Simulation summary

Sn4CdRu (space group I4/mcm) | r²SCAN | calculated bandgap energy: 0.00 eV
AgNaO (space group I4/mmm) | HSE06 | calculated bandgap energy: 2.42 eV
Mo2SnHgS4 (space group R-3m) | r2SCAN+rVV10 | calculated bandgap energy: 0.00 eV
BaCa4S5 (space group C2/m) | r2SCANh | calculated bandgap energy: 3.28 eV
AuRbS3 (space group C2/c) | HSE06 | calculated bandgap energy: 1.21 eV
Sr4VO5 (space group R-3m) | r2SCAN+U+rVV10 | calculated bandgap energy: 1.78 eV
SbSe2Br7 (space group P21/m) | r2SCAN+D4 | calculated bandgap energy: 0.34 eV
β-W | PBE | calculated bandgap energy: 0.00 eV [experiment: band gap = 0 eV (β, a metal, no gap)]